Relaxed structures from a DFT study of interstitial H near the interface of GeO2 on Ge(110)

They can include metastable forms and reference structures, such as a clean host or a free molecule. Learned potentials proposed many of the starting structures, and made any amorphous part.

A periodic cell (Ge127H5O71, charge -1), relaxed in r2SCAN:
203
Lattice="11.3532 0 0 0 12.0419 0 -0.2367 0.3268 27.2834" pbc="T T T"
Ge 2.767 2.116 0.716
H 5.509 5.987 0.706
Ge 8.465 6.135 0.73
Ge 2.606 6.154 0.727
Ge 2.673 10.064 0.792
Ge 8.491 10.179 0.787
Ge 1.356 0.121 0.874
Ge 7.109 0.138 0.923
Ge 8.705 1.946 0.939
Ge 7.31 3.943 0.882
Ge 1.3 4.077 0.905
Ge 1.191 8.127 1.046
Ge 7.144 8.197 0.997
Ge 4.692 6.039 2.028
Ge 4.244 2.081 2.731
Ge 5.772 3.993 2.829
Ge 9.884 6.102 2.809
Ge 4.166 10.052 2.81
Ge 5.577 12.072 2.822
Ge 0.006 0.044 2.936
Ge 5.673 8.1 2.927
Ge 9.843 10.138 2.857
Ge 10.013 2.085 2.966
Ge 0.002 4.125 2.981
Ge 11.248 8.133 3.074
Ge 2.986 6.113 4.613
Ge 7.01 0.07 4.834
Ge 2.795 2.122 4.775
Ge 8.466 6.086 4.847
Ge 1.44 0.059 4.898
Ge 8.46 2.071 4.871
Ge 7.045 4.083 4.904
Ge 1.465 4.194 4.933
Ge 2.787 10.058 4.862
Ge 8.426 10.113 4.862
Ge 1.422 8.012 4.971
Ge 7.027 8.076 4.957
Ge 5.612 0.082 6.845
Ge 4.205 2.094 6.807
Ge 4.15 6.101 6.81
Ge 9.893 2.081 6.866
Ge -0.039 4.09 6.872
Ge 5.606 4.117 6.887
Ge 9.887 6.091 6.872
Ge -0.058 8.105 6.904
Ge 4.227 10.088 6.854
Ge 9.873 10.105 6.854
Ge -0.047 12.111 6.865
Ge 5.618 8.066 6.965
Ge 2.763 2.091 8.814
Ge 2.777 10.098 8.843
Ge 7.056 12.125 8.827
Ge 8.475 2.089 8.862
Ge 1.361 4.114 8.888
Ge 7.053 4.095 8.871
Ge 2.8 6.105 8.861
Ge 8.481 6.097 8.906
Ge 1.355 8.086 8.9
Ge 8.462 10.108 8.867
Ge 1.36 12.111 8.874
Ge 7.054 8.091 8.961
Ge 4.198 2.086 10.804
Ge 5.612 4.092 10.85
Ge 4.23 10.093 10.816
Ge 5.614 12.118 10.795
Ge 9.905 2.12 10.858
Ge -0.043 4.125 10.907
Ge 4.195 6.09 10.887
Ge -0.033 8.107 10.922
Ge 9.888 10.092 10.863
Ge -0.062 12.116 10.885
Ge 9.853 6.113 10.967
Ge 5.63 8.09 10.988
Ge 7.144 12.127 12.695
Ge 2.778 2.066 12.802
Ge 8.454 2.126 12.819
Ge 2.904 10.137 12.848
Ge 1.409 12.077 12.849
Ge 1.356 4.074 12.925
Ge 6.934 4.092 12.903
Ge 2.796 6.092 12.91
Ge 1.449 8.134 12.894
Ge 8.479 10.075 12.86
Ge 8.363 6.107 12.984
Ge 6.972 8.143 13.092
Ge 5.858 0.256 14.706
Ge 9.856 1.941 14.812
Ge 4.185 2.028 14.796
Ge -0.044 8.066 14.826
Ge 9.882 10.034 14.847
Ge -0.061 12.003 14.802
Ge 11.182 4.01 14.876
Ge 5.444 4.134 14.902
Ge 9.887 6.082 14.922
Ge 4.357 10.367 14.851
Ge 4.14 6.234 14.979
Ge 5.514 8.251 15.207
O 7.018 0.357 16.103
O 3.066 1.628 16.135
O 6.756 3.965 16.107
H 8.995 10.022 16.093
O 3.123 10.685 16.084
O 0.833 4.088 16.354
O 3.01 6.209 16.362
O 0.793 8.129 16.404
O 0.76 11.936 16.386
O 9.085 6.369 16.506
Ge 8.462 1.231 16.679
Ge 2.455 12.148 16.753
O 6.128 8.161 16.895
H 6.325 11.44 17.231
Ge 2.025 7.302 17.295
O 5.614 10.904 17.645
O 11.137 1.929 17.754
Ge 6.918 3.703 17.824
O 9.222 12.065 17.757
O 8.018 2.371 17.947
Ge 0.246 3.588 17.92
O 2.923 8.571 18.078
Ge 9.147 5.829 18.165
Ge 6.096 9.342 18.217
O 2.737 0.223 18.463
O 10.264 4.543 18.486
O 7.567 5.151 18.544
O 5.433 3.201 18.596
O 1.296 6.337 18.555
Ge 10.425 0.726 18.819
O 7.718 9.3 18.88
O 1.559 3.599 19.055
O 9.479 7.133 19.291
O 0.147 11.525 19.405
O 3.837 5.301 19.454
Ge 2.095 5.165 19.591
O 5.08 9.071 19.615
Ge 3.364 8.885 19.74
Ge 1.83 11.719 19.848
Ge 4.799 3.96 20.035
Ge 8.254 8.13 20.054
O 9.91 1.675 20.178
O 2.453 10.202 20.425
O 6.909 7.097 20.457
O 3.116 7.608 20.888
O 3.658 3.08 20.997
O 6.166 4.362 21.033
O 1.946 0.837 21.141
O 1.493 5.396 21.205
O 7.542 0.702 21.292
O 8.76 8.961 21.515
O 4.684 0.512 21.632
Ge 9.007 1.584 21.646
Ge 6.68 5.893 21.673
Ge 3.34 1.6 21.856
Ge 1.939 6.903 21.953
O 8.664 3.216 22.082
O 0.499 7.868 22.148
O 6.279 10.407 22.217
Ge 6.245 12.161 22.306
O 5.336 6.49 22.625
O 8.097 5.735 22.697
Ge 7.697 9.547 22.802
O 10.023 0.983 22.927
O -0.036 10.507 22.929
O 2.868 1.911 23.507
Ge 8.633 4.25 23.472
O 2.658 6.477 23.483
Ge 0.2 8.898 23.523
O 8.532 10.776 23.695
Ge 10.112 11.497 23.729
O 6.409 0.856 23.888
O 7.202 8.272 23.864
Ge 5.728 7.358 24.078
O 10.216 4.485 24.165
O 4.574 3.896 24.37
O 10.111 8.391 24.413
O 4.424 8.427 24.568
O 7.452 3.751 24.66
O 1.547 8.755 24.658
Ge 3.064 3.099 24.782
O 1.759 4.274 24.828
H 4.009 0.377 24.98
Ge 2.012 7.067 24.983
O 0.232 2.135 25.175
Ge 0.08 3.889 25.27
Ge 5.959 4.449 25.276
O 6.098 6.19 25.314
Ge 5.479 12.292 25.268
O 0.417 6.386 25.433
O 5.972 10.605 25.425
O 10.582 11.614 25.393
Ge 10.428 7.459 25.873
Ge 4.774 9.455 25.959
O 3.239 2.315 26.341
O 3.049 6.761 26.335
Ge 10.911 1.013 26.358
O 9.071 6.527 26.409
O 3.383 10.332 26.544
O 5.982 1.012 26.745
O 9.362 1.763 26.755
H 9.16 10.52 26.849
O 5.79 3.988 26.936
O 11.094 4.229 26.966
O 5.509 8.463 27.155
O 10.941 8.536 27.151

A periodic cell (Ge127H5O71, charge -1), relaxed in r2SCAN:
203
Lattice="11.3532 0 0 0 12.0419 0 -0.2367 0.3268 27.2834" pbc="T T T"
Ge 2.749 2.147 0.759
Ge 2.878 6.122 0.8
Ge 8.511 6.142 0.773
Ge 2.665 10.045 0.845
Ge 8.377 10.118 0.837
Ge 1.358 0.13 0.898
Ge 7.239 4.028 0.932
Ge 7.113 0.159 0.961
Ge 8.656 2 1.025
Ge 1.378 4.18 0.989
Ge 7.032 8.094 1.046
Ge 1.34 8 1.104
Ge 4.258 2.124 2.743
Ge 4.186 10.104 2.833
Ge -0.017 0.046 2.937
Ge 5.59 0.077 2.861
Ge 5.697 4.126 2.884
Ge 4.168 6.089 2.883
Ge 9.894 6.112 2.865
Ge 9.822 10.128 2.858
Ge 10 2.095 3.021
Ge -0.011 4.118 2.982
Ge 5.603 8.081 3.016
Ge 11.257 8.146 3.027
Ge 2.814 2.105 4.784
Ge 1.418 0.065 4.905
Ge 7.015 0.086 4.867
Ge 8.453 2.082 4.912
Ge 1.411 4.117 4.944
Ge 7.051 4.099 4.913
Ge 2.834 6.105 4.931
Ge 8.458 6.109 4.879
Ge 2.812 10.097 4.877
Ge 8.445 10.139 4.882
Ge 1.384 8.098 4.955
Ge 7.047 8.118 4.981
Ge 4.199 2.097 6.83
Ge -0.039 0.085 6.887
Ge 5.612 0.091 6.867
Ge 9.892 2.087 6.894
Ge -0.048 4.1 6.907
Ge 5.63 4.098 6.904
Ge 4.228 6.11 6.932
Ge 9.886 6.105 6.892
Ge -0.054 8.114 6.92
Ge 4.219 10.107 6.885
Ge 9.885 10.123 6.87
Ge 5.643 8.111 6.987
Ge 2.765 2.1 8.833
Ge 7.056 12.131 8.844
Ge 8.479 2.091 8.889
Ge 1.36 4.116 8.905
Ge 7.062 4.094 8.893
Ge 2.79 6.112 8.904
Ge 8.479 6.106 8.922
Ge 1.358 8.1 8.905
Ge 2.773 10.111 8.867
Ge 8.47 10.12 8.879
Ge 1.361 12.124 8.893
Ge 7.061 8.106 8.986
Ge 4.198 2.094 10.816
Ge 4.223 10.102 10.835
Ge 5.606 12.124 10.804
Ge 9.903 2.12 10.88
Ge -0.054 4.129 10.906
Ge 5.615 4.096 10.864
Ge 4.202 6.095 10.899
Ge -0.044 8.114 10.905
Ge 9.889 10.108 10.869
Ge -0.06 12.126 10.898
Ge 9.848 6.119 10.977
Ge 5.626 8.102 11
Ge 7.123 12.133 12.705
Ge 2.774 2.07 12.808
Ge 8.44 2.119 12.829
Ge 1.342 4.071 12.909
Ge 6.94 4.091 12.913
Ge 2.78 6.09 12.888
Ge 1.44 8.137 12.856
Ge 2.893 10.141 12.862
Ge 8.468 10.093 12.852
Ge 1.401 12.084 12.863
Ge 8.359 6.113 12.993
Ge 6.978 8.156 13.089
Ge 5.847 0.249 14.726
Ge 9.809 1.927 14.835
Ge 4.181 2.033 14.802
Ge 11.141 3.992 14.828
Ge -0.069 8.081 14.758
Ge 9.863 10.044 14.833
Ge -0.078 12.009 14.81
Ge 5.452 4.13 14.904
Ge 9.883 6.086 14.928
Ge 4.169 6.234 14.906
Ge 4.346 10.367 14.864
Ge 5.517 8.251 15.184
O 6.995 0.317 16.131
O 3.043 1.648 16.126
O 6.736 3.973 16.136
H 8.987 10.008 16.086
O 3.12 10.715 16.089
O 0.835 3.998 16.267
O 3.036 6.225 16.277
O 0.86 8.24 16.268
O 0.749 11.928 16.385
O 9.088 6.384 16.51
Ge 8.423 1.21 16.724
Ge 2.439 12.171 16.755
O 6.11 8.1 16.87
Ge 2.043 7.35 17.158
H 6.299 11.367 17.269
O 11.077 1.884 17.732
O 5.587 10.822 17.666
Ge 0.237 3.528 17.835
O 9.182 12.046 17.806
Ge 6.881 3.707 17.858
O 7.943 2.341 17.983
O 2.92 8.609 17.975
Ge 9.158 5.806 18.158
Ge 6.075 9.252 18.22
O 1.256 6.311 18.304
O 10.264 4.495 18.401
O 2.714 0.28 18.462
O 5.381 3.248 18.624
O 7.577 5.142 18.559
Ge 10.398 0.712 18.852
O 1.612 3.555 18.891
O 7.704 9.213 18.854
O 9.502 7.091 19.301
Ge 2.015 5.168 19.402
O 0.15 11.533 19.43
O 3.756 5.318 19.479
O 5.045 8.934 19.6
Ge 3.314 8.866 19.658
Ge 1.839 11.742 19.854
Ge 4.73 3.988 20.072
Ge 8.274 8.09 20.061
O 9.911 1.686 20.204
O 2.494 10.221 20.376
O 6.934 7.078 20.517
O 2.859 7.558 20.694
O 1.051 5.453 20.817
O 3.601 3.091 21.031
O 6.105 4.385 21.06
O 1.972 0.817 21.18
O 7.579 0.697 21.348
O 8.79 9.004 21.463
Ge 1.564 6.889 21.645
O 4.734 0.564 21.67
Ge 9.046 1.575 21.699
Ge 6.651 5.891 21.739
Ge 3.353 1.603 21.901
O 0.268 7.995 21.983
O 8.694 3.194 22.168
O 6.3 10.41 22.237
Ge 6.275 12.161 22.354
O 8.076 5.692 22.74
O 5.306 6.517 22.678
Ge 7.733 9.54 22.773
O 10.092 0.948 22.941
O 2.253 6.167 23.049
O 0.079 10.539 23.115
Ge 8.652 4.242 23.55
Ge 0.236 8.863 23.506
O 2.897 1.877 23.562
O 8.587 10.73 23.697
O 7.28 8.23 23.796
Ge 10.139 11.495 23.808
O 6.473 0.786 23.961
Ge 5.763 7.396 24.114
O 10.233 4.529 24.239
O 4.67 3.786 24.38
O 1.694 8.511 24.429
O 10.214 8.32 24.47
O 4.602 8.65 24.501
Ge 2.046 6.771 24.649
Ge 3.12 3.082 24.823
O 7.493 3.731 24.759
O 1.796 4.238 24.84
H 4.073 0.299 25.039
O 0.2 2.167 25.233
Ge 0.111 3.928 25.342
Ge 5.99 4.483 25.292
O 6.292 6.208 25.281
O 3.602 6.343 25.285
Ge 5.543 12.287 25.363
O 0.55 6.296 25.505
O 10.452 11.676 25.502
O 6.07 10.641 25.758
Ge 10.576 7.416 25.931
Ge 4.809 9.461 26.038
H 3.638 6.458 26.269
Ge 10.865 1.075 26.432
O 3.25 2.316 26.394
O 9.186 6.543 26.499
O 3.379 10.294 26.593
O 6.028 1.121 26.786
O 9.351 1.893 26.844
H 9.034 10.371 26.888
O 5.726 4.142 26.977
O -0.181 4.265 27.046
O -0.206 8.517 27.146
O 5.422 8.288 27.164

A periodic cell (Ge127H5O71, net moment 1 μB), relaxed in r2SCAN:
203
Lattice="11.3532 0 0 0 12.0419 0 -0.2367 0.3268 27.2834" pbc="T T T"
Ge 3.145 5.728 0.535
Ge 2.744 2.08 0.694
Ge 8.483 6.122 0.714
Ge 2.668 10.01 0.816
Ge 8.41 10.102 0.787
Ge 1.34 0.077 0.851
Ge 7.094 0.108 0.905
Ge 7.296 3.961 0.861
Ge 1.308 4.098 0.859
Ge 8.679 1.93 0.965
Ge 1.213 8.028 1.012
Ge 7.067 8.094 1.029
Ge 4.257 2.116 2.691
Ge 5.597 0.064 2.822
Ge 5.737 4.094 2.807
Ge 4.26 6.11 2.762
Ge 9.86 6.096 2.82
Ge 4.179 10.093 2.815
Ge 9.832 10.127 2.82
Ge -0.008 4.137 2.918
Ge 0.01 12.068 2.913
Ge 10.027 2.073 2.956
Ge 5.652 8.117 2.995
Ge 11.232 8.109 3.031
Ge 2.834 2.092 4.748
Ge 7.034 0.078 4.829
Ge 2.846 6.102 4.808
Ge 8.487 2.073 4.866
Ge 1.429 4.105 4.884
Ge 7.06 4.075 4.869
Ge 8.463 6.086 4.858
Ge 1.395 8.091 4.933
Ge 2.826 10.087 4.865
Ge 8.465 10.123 4.859
Ge 1.438 12.096 4.886
Ge 7.065 8.103 4.977
Ge 5.641 0.084 6.844
Ge 4.215 2.087 6.804
Ge 4.242 6.1 6.85
Ge 9.916 2.081 6.864
Ge -0.018 4.094 6.875
Ge 5.648 4.085 6.869
Ge 9.903 6.09 6.871
Ge -0.035 8.097 6.913
Ge 4.241 10.099 6.87
Ge 9.906 10.112 6.852
Ge -0.018 12.118 6.87
Ge 5.658 8.099 6.976
Ge 2.789 2.087 8.819
Ge 7.085 12.124 8.826
Ge 8.505 2.089 8.865
Ge 1.385 4.108 8.891
Ge 7.08 4.089 8.869
Ge 2.816 6.102 8.86
Ge 8.506 6.094 8.911
Ge 1.382 8.091 8.906
Ge 2.799 10.104 8.859
Ge 8.493 10.106 8.868
Ge 1.38 12.114 8.883
Ge 7.082 8.09 8.977
Ge 4.225 2.083 10.806
Ge 5.638 4.09 10.848
Ge 4.255 10.094 10.828
Ge 5.644 12.116 10.797
Ge 9.928 2.118 10.865
Ge -0.021 4.124 10.914
Ge 4.225 6.089 10.882
Ge -0.009 8.103 10.93
Ge 9.912 10.09 10.867
Ge -0.041 12.115 10.892
Ge 9.875 6.11 10.973
Ge 5.655 8.092 10.999
Ge 7.17 12.124 12.699
Ge 2.797 2.062 12.8
Ge 8.475 2.127 12.825
Ge 1.379 4.072 12.935
Ge 6.956 4.092 12.906
Ge 2.82 6.089 12.905
Ge 1.475 8.132 12.902
Ge 2.93 10.135 12.86
Ge 8.502 10.069 12.867
Ge 1.43 12.072 12.854
Ge 8.388 6.102 12.992
Ge 6.994 8.138 13.105
Ge 5.877 0.255 14.706
Ge 9.874 1.945 14.82
Ge 4.203 2.024 14.793
Ge -0.019 8.063 14.84
Ge -0.045 12.006 14.806
Ge 11.209 4.004 14.898
Ge 5.463 4.126 14.907
Ge 9.914 6.077 14.932
Ge 9.906 10.031 14.854
Ge 4.381 10.364 14.867
Ge 4.156 6.225 14.984
Ge 5.528 8.242 15.22
O 7.033 0.368 16.098
O 3.088 1.627 16.131
O 6.772 3.936 16.107
H 9.011 10.016 16.094
O 3.122 10.684 16.07
O 3.003 6.195 16.346
O 0.848 4.071 16.382
O 0.809 8.121 16.419
O 0.775 11.954 16.386
O 9.093 6.362 16.503
Ge 8.475 1.237 16.684
Ge 2.472 12.15 16.753
O 6.144 8.136 16.903
H 6.343 11.427 17.218
Ge 2.04 7.287 17.308
O 5.622 10.876 17.593
O 9.23 12.049 17.738
O 11.136 1.923 17.78
Ge 6.924 3.691 17.831
Ge 0.249 3.58 17.95
O 8.028 2.362 17.963
O 2.959 8.546 18.08
Ge 9.147 5.825 18.164
Ge 6.109 9.334 18.214
O 10.257 4.536 18.49
O 7.563 5.151 18.537
O 2.762 12.26 18.461
O 5.432 3.19 18.592
O 1.31 6.33 18.574
Ge 10.434 0.686 18.812
O 7.732 9.312 18.877
O 1.542 3.601 19.106
O 9.482 7.13 19.287
O 0.17 11.482 19.358
O 3.839 5.285 19.474
Ge 2.098 5.167 19.629
O 5.096 9.091 19.617
Ge 3.383 8.883 19.743
Ge 1.839 11.706 19.834
Ge 4.802 3.938 20.039
Ge 8.261 8.132 20.046
O 9.92 1.57 20.21
O 6.9 7.11 20.433
O 2.462 10.195 20.423
O 3.135 7.614 20.904
O 3.676 3.059 21.019
O 6.183 4.349 21.017
O 1.924 0.834 21.122
O 7.468 0.766 21.322
O 1.52 5.413 21.254
O 8.761 8.949 21.519
Ge 8.966 1.603 21.64
Ge 6.682 5.893 21.636
O 4.643 0.462 21.656
Ge 3.32 1.576 21.856
O 8.74 3.282 21.975
Ge 1.947 6.939 21.977
O 0.493 7.905 22.11
O 6.268 10.379 22.192
Ge 6.209 12.13 22.324
O 5.326 6.464 22.593
O 8.106 5.767 22.66
Ge 7.681 9.523 22.794
O -0.15 10.574 22.864
O 9.886 1.05 23.016
Ge 8.675 4.274 23.393
Ge 0.136 8.968 23.443
O 2.837 1.876 23.509
O 2.647 6.569 23.54
O 8.467 10.765 23.714
Ge 10.023 11.531 23.741
O 6.357 0.75 23.94
O 7.184 8.245 23.854
Ge 5.711 7.33 24.046
O 10.24 4.512 24.131
O 4.589 3.832 24.339
O 10.08 8.433 24.378
O 7.482 3.731 24.554
O 4.423 8.411 24.565
O 1.498 8.926 24.565
Ge 3.07 3.065 24.772
O 1.793 4.275 24.844
Ge 1.979 7.28 24.981
H 3.969 12.251 25
O 0.235 2.148 25.189
Ge 0.099 3.904 25.234
Ge 5.995 4.4 25.198
O 6.046 6.146 25.284
Ge 5.438 12.159 25.311
O 0.434 6.471 25.367
O 10.508 11.633 25.404
O 5.979 10.494 25.591
Ge 10.421 7.498 25.829
Ge 4.746 9.33 26.035
O 3.242 2.284 26.336
Ge 10.881 1.028 26.355
O 9.061 6.578 26.389
O 2.861 7.311 26.48
O 3.41 10.302 26.601
O 5.929 0.96 26.755
O 9.368 1.844 26.773
H 9.056 10.39 26.829
O 5.873 3.923 26.861
O 11.112 4.321 26.916
O 10.975 8.546 27.121
H 3.974 5.125 27.21
O 5.423 8.251 27.209

A periodic cell (Ge127H5O71, charge -1), relaxed in r2SCAN:
203
Lattice="11.3532 0 0 0 12.0419 0 -0.2367 0.3268 27.2834" pbc="T T T"
Ge 2.764 2.058 0.594
Ge 8.467 6.139 0.725
Ge 1.335 0.088 0.842
Ge 2.623 6.142 0.772
Ge 2.678 10.05 0.835
Ge 8.383 10.153 0.807
Ge 8.632 1.922 0.947
Ge 1.332 4.038 0.867
Ge 7.276 3.983 0.858
Ge 7.013 0.129 0.954
Ge 1.206 8.117 1.047
Ge 7.068 8.128 1.046
H 2.951 3.82 2.615
Ge 4.004 2.497 2.685
Ge 4.256 6.142 2.711
Ge 5.456 0.273 2.839
Ge 5.778 4.176 2.811
Ge 9.866 6.1 2.814
Ge 9.82 10.149 2.834
Ge 4.215 10.174 2.812
Ge 0.001 0.051 2.913
Ge 9.99 2.088 2.942
Ge -0.02 4.125 2.911
Ge 11.22 8.139 3.036
Ge 5.623 8.16 2.985
Ge 6.995 0.09 4.778
Ge 2.798 2.087 4.819
Ge 2.838 6.096 4.774
Ge 2.821 10.094 4.838
Ge 8.464 2.072 4.862
Ge 1.403 4.108 4.888
Ge 7.074 4.104 4.877
Ge 8.465 6.119 4.859
Ge 1.4 8.096 4.928
Ge 8.447 10.159 4.863
Ge 1.421 12.094 4.899
Ge 7.054 8.131 4.956
Ge 5.645 0.088 6.823
Ge 4.21 2.078 6.83
Ge 9.904 2.097 6.85
Ge 4.228 6.111 6.825
Ge -0.041 0.082 6.869
Ge -0.041 4.12 6.87
Ge 5.631 4.093 6.857
Ge 9.891 6.117 6.875
Ge -0.037 8.112 6.908
Ge 4.231 10.113 6.851
Ge 9.893 10.117 6.851
Ge 5.647 8.11 6.956
Ge 2.78 2.098 8.832
Ge 8.493 2.097 8.848
Ge 2.806 6.111 8.84
Ge 2.791 10.117 8.842
Ge 7.076 12.128 8.811
Ge 1.372 4.118 8.879
Ge 7.066 4.097 8.853
Ge 8.487 6.107 8.904
Ge 1.378 8.103 8.897
Ge 8.481 10.108 8.863
Ge 1.369 12.124 8.874
Ge 7.063 8.1 8.966
Ge 4.213 2.091 10.814
Ge 9.915 2.125 10.849
Ge 5.628 4.096 10.834
Ge 4.246 10.104 10.81
Ge 5.635 12.125 10.782
Ge -0.032 4.131 10.9
Ge 4.214 6.094 10.864
Ge -0.018 8.11 10.916
Ge 9.901 10.095 10.86
Ge -0.054 12.122 10.88
Ge 9.864 6.118 10.96
Ge 5.64 8.099 10.986
Ge 7.158 12.128 12.686
Ge 2.788 2.067 12.807
Ge 8.464 2.13 12.81
Ge 2.917 10.143 12.838
Ge 1.418 12.079 12.842
Ge 1.367 4.076 12.919
Ge 6.946 4.097 12.887
Ge 2.809 6.093 12.886
Ge 1.466 8.137 12.886
Ge 8.49 10.074 12.856
Ge 8.378 6.108 12.977
Ge 6.983 8.141 13.089
Ge 5.867 0.253 14.694
Ge 9.864 1.943 14.803
Ge 4.195 2.026 14.797
Ge -0.026 8.069 14.822
Ge 9.893 10.032 14.843
Ge 4.368 10.363 14.84
Ge -0.055 12.004 14.791
Ge 11.197 4.007 14.875
Ge 5.455 4.132 14.886
Ge 9.906 6.083 14.911
Ge 4.146 6.228 14.962
Ge 5.518 8.245 15.199
O 7.029 0.35 16.087
O 3.091 1.619 16.146
O 6.78 3.963 16.076
H 9.008 10.018 16.09
O 3.122 10.674 16.062
O 2.992 6.195 16.326
O 0.847 4.065 16.354
O 0.803 8.131 16.404
O 0.768 11.941 16.372
O 9.091 6.377 16.486
Ge 8.467 1.229 16.669
Ge 2.464 12.136 16.74
O 6.125 8.146 16.888
H 6.334 11.427 17.211
Ge 2.03 7.286 17.287
O 5.619 10.892 17.619
O 9.219 12.06 17.746
O 11.14 1.917 17.762
Ge 6.925 3.706 17.796
O 8.015 2.367 17.935
Ge 0.246 3.577 17.92
Ge 9.149 5.828 18.141
O 2.956 8.533 18.071
Ge 6.098 9.335 18.206
O 5.427 3.214 18.547
O 10.249 4.528 18.453
O 7.565 5.157 18.516
O 1.291 6.328 18.548
O 2.74 12.228 18.451
Ge 10.415 0.715 18.82
O 7.723 9.289 18.859
O 1.538 3.601 19.077
O 9.491 7.126 19.268
O 3.826 5.298 19.434
O 0.132 11.501 19.388
Ge 2.086 5.168 19.601
O 5.088 9.08 19.61
Ge 3.375 8.864 19.737
Ge 1.817 11.684 19.825
Ge 4.795 3.954 19.997
Ge 8.262 8.118 20.031
O 9.888 1.654 20.18
O 6.919 7.083 20.435
O 2.432 10.166 20.406
O 3.664 3.048 20.942
O 3.144 7.594 20.898
O 6.157 4.355 21
O 1.941 0.813 21.105
O 1.512 5.404 21.225
O 7.532 0.658 21.303
O 8.773 8.946 21.488
O 4.688 0.477 21.59
Ge 8.988 1.556 21.651
Ge 6.674 5.88 21.651
Ge 3.347 1.569 21.8
Ge 1.973 6.904 21.983
O 8.619 3.182 22.089
O 0.546 7.889 22.167
O 6.264 10.355 22.204
Ge 6.227 12.109 22.303
O 5.33 6.495 22.591
O 8.078 5.707 22.687
Ge 7.704 9.518 22.773
O 10.019 0.97 22.927
O -0.009 10.524 22.965
O 2.878 1.883 23.445
Ge 8.608 4.225 23.474
O 2.682 6.479 23.519
Ge 0.239 8.912 23.547
O 8.523 10.761 23.653
Ge 10.097 11.486 23.736
O 7.218 8.245 23.84
O 6.37 0.756 23.905
Ge 5.733 7.349 24.051
O 10.195 4.468 24.152
O 4.552 3.905 24.336
O 10.139 8.404 24.415
O 4.438 8.415 24.575
Ge 3.049 3.077 24.711
O 7.428 3.729 24.669
O 1.586 8.77 24.682
O 1.731 4.236 24.778
Ge 2.044 7.083 25.022
H 3.989 12.242 24.968
O 0.197 2.103 25.185
Ge 0.058 3.858 25.258
Ge 5.931 4.442 25.259
O 6.109 6.177 25.275
Ge 5.456 12.184 25.295
O 0.443 6.409 25.443
O 10.486 11.606 25.418
O 5.997 10.519 25.576
Ge 10.45 7.478 25.88
Ge 4.769 9.357 26.031
O 3.225 2.225 26.227
Ge 10.847 1.002 26.374
O 9.068 6.577 26.409
O 3.081 6.768 26.384
O 3.388 10.264 26.59
O 5.946 0.996 26.727
O 9.328 1.817 26.763
H 9.025 10.438 26.846
O 5.727 4.052 26.937
O 11.09 4.271 26.932
O 10.96 8.563 27.15
O 5.434 8.281 27.207
